Simulation summary

crystal	space group	system	method	distance from Ge to As (the 4 nearest As) [Å]	stretching force constant between Ge and As (the 4 nearest As) [eV/Å²]
zinc-blende GaAs	#216	Ge_{Ga}, net charge +1 e	DFT (PBEsol)	2.47	6.1